Simulation summary

## Ag2MgGeSe4 (Pc, monoclinic)
DD-r2SCANH with spin-orbit coupling results
calculated bandgap energy: 1.94 eV

## CaRu2Al2B (P4/mmm, tetragonal)
r²SCAN results
calculated bandgap energy: 0.00 eV

## Gd7Pt2Te2 (Imm2, orthorhombic)
r2SCAN+rVV10 results
calculated bandgap energy: 0.00 eV

## Sr7Pb3N2 (I4/mmm, tetragonal)
r²SCAN results
calculated bandgap energy: 0.00 eV

## ordered Al2Sn0.125Si0.875Se (I-4, tetragonal)
r2SCANh results
calculated bandgap energy: 1.67 eV

## langasite-type La3Ga5SnO14
PBEsol results
calculated bandgap energy: 3.43 eV
measured: band gap 4.6 eV (langasite family)

## ScMoO4 (P-1, triclinic), ISPIN = 1
r²SCAN results
calculated bandgap energy: 0.99 eV

## chalcopyrite CuGaS2 (I-42d)
HSE06 results
calculated bandgap energy: 2.20 eV
measured: band gap 2.53 eV (chalcopyrite, 298 K, direct)

## (SF6)(SeF6)11 (P-3, trigonal)
HSE06 results
calculated bandgap energy: 6.32 eV

## In2O(PO4) (P-1)
QSGW results
calculated bandgap energy: 4.73 eV

## LiAgI2 (P3m1, trigonal)
r2SCAN+rVV10 results
calculated bandgap energy: 2.64 eV

## Ba2LaBiO6 (P2_1/c, monoclinic)
HSE06 results
calculated bandgap energy: 3.70 eV
measured: Ba2LaBiO6 (phase not stated): optical gap 1.77 eV (powder, square-root (indirect-type) extrapolation, diffuse reflectance)